DFT results

## tetragonal MgYZn₂Al (No. 119), lattice parameters set to MgYZn₂In values
DFT-HSE06 results
remark: without LO-TO splitting
highest optical phonon frequency at Γ: 265 1/cm

## monoclinic Ti₂Zr₄B₃C (No. 5)
DFT-r2SCAN results
mass per unit volume: 5.430 g/cm^3
mean nearest-neighbour distance: 2.264 angstrom
length of lattice vector a: 5.814 angstrom
lattice parameter b: 9.839 angstrom
c: 5.816 angstrom
angle β between the conventional lattice vectors a and c: 111.8 °

## trigonal B₃GaSb₄ (No. 156)
DFT-PBEsol results
average DOS within approximately ±0.2 eV of the Fermi level: 0.154 states/eV per atom

## BeSe (P-3m1)
r²SCAN+rVV10 results
energy relative to zinc blende: 111.3 meV/atom

## Ti2VSi2Ge (Cmmm)
N12 results
formation energy from the elements: -0.64 eV per atom

## RbKAuAs (P21/m), -1.5% biaxial strain in the (010) plane
DFT-PBEsol results
energy difference ΔE with respect to the unstrained lattice: 1.990 meV/atom
average in-plane stress (tensile positive): -0.707 GPa

## tetragonal Mg₂CdZnO₄ (No. 121), biaxially strained by +1.6% in the (001) plane
r²SCAN+D3(BJ) results
static dielectric constant κ: 7.3

## tetragonal SrPb₂SnTe₄ (No. 123)
DFT-PBEsol results
remark: doubtful
mean electronic dielectric constant ε∞: 24.17
directionally averaged long-wavelength refractive index: 4.916

## tetragonal ordered Sn₀.₅Ge₀.₅S₂ (No. 82)
PET-OMAD-S (machine-learned potential) results
formation energy from the elements: -0.33 eV per atom

## orthorhombic LaScO3 (Pnma), +2.4% uniaxial strain along [010], other dimensions held
r²SCAN+D3(BJ)-ATM results
static dielectric constant κ: 32.4
experiment: unstrained LaScO3 (Pnma): static permittivity 30 (298 K)

## tetragonal NbNiGe (No. 139)
DFT-PBEsol results
V/N: 14.0 Å3/atom

## cubic MgYPdRh (No. 216)
DFT (LDA) results
formation energy from the elements: -0.73 eV per atom

## orthorhombic Li₂In (No. 63)
DFT-r2SCAN results
formation energy from the elements: -0.36 eV per atom

## orthorhombic YRhC₂ (No. 38), -1% [010] uniaxial strain
PET-MAD-S 1.6 (machine-learned potential) results
remark: without LO-TO splitting
highest optical phonon frequency at Γ: 1434 1/cm

## monoclinic RbTlPdF₃Br (No. 6), biaxially strained by +1% in the (001) plane
DFT-r2SCAN results
computed min. direct gap: 1.690 eV

## orthorhombic Sc₂S₂BrI (No. 25)
HSE06+D3(BJ) results
remark: without LO-TO splitting
highest optical phonon frequency at Γ: 352 1/cm